{"compound": "gas-phase ligand-exchange reaction SiF2(CH3)2 + Al(CH3)3 → SiF(CH3)3 + Al(CH3)2F", "method": "ωB97X-D3(BJ)", "Si-F distance (reacting bond in the first reactant) [Å]": 1.60, "Si-F Mayer bond order (reacting bond in the first reactant)": 1.10, "Hirshfeld charge on the Si in the first reactant [e]": 0.52, "Al-C distance (reacting bond in the second reactant) [Å]": 1.96, "Al-C Mayer bond order (reacting bond in the second reactant)": 1.05, "Hirshfeld charge on the Al in the second reactant [e]": 0.59}
{"compound": "pre-reaction complex of the gas-phase ligand exchange MoF5 + SiH2Cl2 → MoHF4 + SiHCl2F", "system": "doublet", "method": "ωB97X-D3(BJ)", "Si-F distance (bond that the reaction forms) [Å]": 2.78, "Si-F Mayer bond order (bond that the reaction forms)": 0.05}
{"compound": "first transition state in the aqueous cleavage of the Si-F bond of Si(OH)3-F by water", "system": "1 further explicit water, in pure water, associative path; at this point: Si-O forms", "method": "B3LYP-D4/C-PCM", "Si-F distance (bond to the leaving group) [Å]": 1.648, "magnitude of the imaginary frequency [cm-1]": 125, "Si-O distance (forming bond) [Å]": 2.227, "angle between the forming bond and the bond to the leaving group [degrees]": 178}
{"compound": "product complex (PC) for the ligand exchange RuF5(g) + SiH(CH3)3(g) → RuHF4(g) + SiF(CH3)3(g)", "system": "quartet", "method": "ωB97X-D3(BJ)", "Si-F distance (bond that the reaction forms) [Å]": 1.67, "Si-F Mayer bond order (bond that the reaction forms)": 0.87}
{"compound": "third transition state in the aqueous cleavage of the Si-F bond of Si(OH)3-F by water", "system": "6 further explicit waters, in pure water, associative path; at this point: Si-F breaks", "method": "B3LYP-D4/C-PCM", "Si-F distance (bond to the leaving group) [Å]": 2.307, "magnitude of the imaginary frequency [cm-1]": 173}
{"compound": "abstraction reaction WOF4 + SiCl3 → WOF3 + SiCl3F in the gas phase", "method": "ωB97X-D3(BJ)", "Si-F distance (new bond in the second product) [Å]": 1.58, "Si-F Mayer bond order (new bond in the second product)": 1.18, "Hirshfeld charge on the Si in the second product [e]": 0.42}